First-principles data

Within r²SCAN, Sm3Sb5O12 (I-43m) is found to have a one-dimensional rms displacement of Sm atoms at 298 K of 0.079 Å, a one-dimensional rms displacement of Sb atoms at 298 K of 0.079 Å and a one-dimensional rms displacement of O atoms at 298 K of 0.094 Å.